According to r2SCAN, Ir2ZnAl(331) [Fm-3m, No. 225] has a surface formation energy of 2.57 J/m².